Simulation summary

Si(110) with a monolayer of H (one on each outermost Si atom), etch step (*Si)(*SiH)2SiH + CF2(g) → (*SiH)2SiH-CF2-*Si (CF2 inserting into the Si-Si back bond), 1.25 nm² slab model; transition-state theory on HSE06-D3(BJ)//r2SCAN+rVV10 (remark: r2SCAN+rVV10 missed its lab check on barriers); log10 of the rate of crossing the barrier in s⁻¹ (from the gas at 1 Torr, per free site, 25 °C) -23.5; log10 of the rate of crossing the barrier in s⁻¹ (from the gas at 1 Torr, per free site, 250 °C) -12.9; log10 of the rate of crossing the barrier in s⁻¹ (from the gas at 1 Torr, per free site, 600 °C) -7.2; log10 of the rate constant of crossing the barrier in s⁻¹ (from the adsorbed state, 25 °C) -15.5